Simulation summary

According to r2SCAN meta-GGA, La3BiSe6 (space group Cmc2_1) has a static dielectric constant of 18.0. According to r2SCAN+U, with HSE06's ε∞, CuMoO4-III (space group P-1) has a static dielectric constant of 15.1. At the r2SCANh level, ZnIn2SnO6 (space group R3) shows a static dielectric constant of 12.8. According to r2SCAN meta-GGA, PKU-5 (Al4B6O15) has a static dielectric constant of 5.5. According to r2SCANh, LiTaO2 (space group P6_3/mmc) has a static dielectric constant of 13.8. According to HSE06 hybrid DFT, TaO(PO4) (space group Pnma) has a static dielectric constant of 15.4. According to HSE06 hybrid DFT, β-Li2TiO3 (space group C2/c) has a static dielectric constant of 30.7. Experimentally, Li2TiO3 (C2/c) has a static permittivity of 22 (ceramic, microwave frequency). According to r2SCAN meta-GGA, CdBeS2 (space group I-42d) has a static dielectric constant of 8.9. At the HSE06 hybrid DFT level, olivine Mg2SiO4 shows a static dielectric constant of 7.1. Experiment gives it a static permittivity of 6.22 (forsterite, 298 K, at 1 MHz). According to r2SCAN meta-GGA, CaGa2S4 (space group Cccm) has a static dielectric constant of 10.6. When CaGa2S4 (orthorhombic, Fddd) is measured, the static permittivity is 15. According to r2SCAN+U, with HSE06's ε∞, Li4Ni3Ti5O16 (space group Cm) has a static dielectric constant of 24.1. According to r2SCANh, Ca2ScNbO6 (space group P21/c) has a static dielectric constant of 34.2. According to r2SCAN meta-GGA, In2AlN3 (space group P6_3mc) has a static dielectric constant of 11.3. According to r2SCANh, TlAgPbAs2S5 (space group P-1) has a static dielectric constant of 23.9. According to HSE06+D3, Ga2SiTe (space group I-42d) has a static dielectric constant of 13.4. At the HSE06 hybrid DFT level, CdV2O6 (space group C2/m) shows a static dielectric constant of 11.2. According to r2SCAN meta-GGA, Ti3SnO8 (space group P2) has a static dielectric constant of 44.2. At the r2SCANh level, Cu2ZnSiTeSe3 (space group Cm) shows a static dielectric constant of 10.2. According to HSE06 hybrid DFT, ThTi2O6 (space group C2/c) has a static dielectric constant of 32.9. At the r2SCANh level, Na2O (space group Fm-3m) shows a static dielectric constant of 6.3. In experiments on it, the static permittivity is 15 (at 450 MHz). At the r2SCAN meta-GGA level, Sr2Hf3O8 (space group C2/m) shows a static dielectric constant of 14.2. At the r2SCAN+rVV10 level, MgCd3S4 (space group P-43m) shows a static dielectric constant of 8.1. At the r2SCAN meta-GGA level, ceria (CeO2) shows a static dielectric constant of 28.5. Experiment gives it a static permittivity of 22 (ceramic). At the HSE06 hybrid DFT level, CsNaTiO3 (space group Cmcm) shows a static dielectric constant of 10.9. According to r2SCAN+U, with HSE06's ε∞, Sc4V2O9 (space group P-3c1) has a static dielectric constant of 25.1. At the PBE0 level, BaSrDy4O8 (space group Pmc2_1) shows a static dielectric constant of 19.9. According to r2SCANh, SrBe3O4 (space group P-62c) has a static dielectric constant of 8.1. According to r2SCAN0, YPtF7 (space group P21/c) has a static dielectric constant of 5.7. At the r2SCANh level, Rb2Ta4O11 (space group R-3c) shows a static dielectric constant of 45.4. According to r2SCAN+rVV10, BaAg2SnS4 (space group I222) has a static dielectric constant of 11.5. At the r2SCAN meta-GGA level, tetragonal Y2Ge2O7 shows a static dielectric constant of 10.8. At the r2SCAN+D4 level, Ga4TeSe3 (space group P63mc) shows a static dielectric constant of 9.4.